HSE06 run on CdZn₄S₄Se(100) in I4̄m2, 7.8 Å thick layer finished: calculated bandgap = 3.02 eV
LDA run on YNi₄ZnSn₂(112̄0) in R3̄m, 6.3 Å thick layer finished: calculated bandgap = 0.00 eV
HSE06@PBE run on 2H-WS2 in P63/mmc finished: calculated bandgap = 1.47 eV; vs experiment: band gap 1.3 eV (2H, indirect)
HSE06+D3 run on LaH₂I in R3̄m, 2D sheet, 1 layer thick finished: calculated bandgap = 3.07 eV